Simulation summary

TaNi6Sn (P4/mmm) was studied in BEEF-vdW, where its formation energy per atom equals -0.27 eV per atom.